Computed values

cobalt aluminide (110) (Pm$\bar{3}$m)/thorium oxytelluride (001) (P4/nmm) interface by r²SCAN+rVV10 (remark: this method failed a lab check: work of separation) → work of separation 1.18 J/m²